1. PbRh6Ge (#187), +2.4% biaxial strain in the (0001) plane, other dimensions held: SevenNet-0 (machine-learned potential) ΔE vs. the undeformed cell 20.37 meV atom⁻¹, mean in-plane stress (negative in compression) 8.301 GPa
2. RuHfSn2O6 (#123), at 8 GPa: GGA-PBEsol lattice constant a 3.946 Å, lattice constant c 7.922 Å, crystallographic density Dx 8.252 g/cm³, average distance from each atom to its closest neighbor 2.118 Å, minimum first-shell coordination distance d_min of Ru 1.933 Å, longest Ru–X distance (X = first-shell neighbor) 1.973 Å
3. ordered ReS1.25Se0.75 (#6), -4.5% biaxial strain in the (001) plane, other dimensions held: PBE+D3(BJ) density of states within about 0.4 eV of the Fermi energy 0.300 states/eV per atom, ΔE vs. the undeformed cell 63.38 meV atom⁻¹, mean in-plane stress (negative in compression) -12.86 GPa
4. HfW2TiO8 (Pmmm): r²SCAN density of states within about 0.4 eV of the Fermi energy 0.573 states/eV per atom
5. Al2PAs (P-4m2), P-4m2 order with 67% unlike pairs: r2SCAN+D3(BJ) (remark: doubtful: it includes the strain energy of another functional's geometry) energy difference ΔE with respect to the P-4m2 arrangement having 22% dissimilar-atom pairs 0.792 meV atom⁻¹
6. TaBiSr2O6 (#25), at 4 GPa: DFT-LDA mean atomic volume 15.3 A^3/atom
7. ordered AlP0.6As0.4 (#160): HSE calculated electronic band gap 1.98 eV
8. Cu8NiPt3 (#47): EAM (force field) mean atomic volume 11.8 A^3/atom
9. CsCl-type LiPd, +1% biaxial strain in the (001) plane: GGA-PBEsol crystallographic density Dx 7.254 g/cm³, average distance from each atom to its closest neighbor 2.564 Å, minimum first-shell coordination distance d_min of Li 2.564 Å, longest Li–X distance (X = first-shell neighbor) 2.564 Å, relative change in the (001) interplanar spacing -1.291 %
10. MoZrP (#189), -0.8% biaxial strain in the (0001) plane: GGA-PBE electronic DOS g(EF) 0.465 states/eV per atom
11. Ni2Fe (#65): DFT-LDA (remark: doubtful: it includes the strain energy of another functional's geometry) ΔE vs. I4/mmm order -14.07 meV atom⁻¹
12. ordered In0.25Ga0.75As (#6): GGA-PBE ⟨d⟩ from the As site to its 4 NNs 2.541 Å
13. In2GaAlSb4 (R3m): DFT-LDA bulk modulus B0 50 GPa
14. CrNaSe2 (#166): DFT-LDA max. atomic spin moment ms 2.931 μB; vs measured: ordered moment 2.36 μB (for Cr, powder neutron diffraction)
15. ZrHf3CN3 (#160): GGA-PBE mean atomic volume 12.0 A^3/atom
16. Bi6Te5Se (#156), -2% biaxial strain in the (0001) plane: HSE06@PBE (remark: doubtful: the k-points may have missed a band edge, or a crossing of bands) calculated min. direct gap 0.281 eV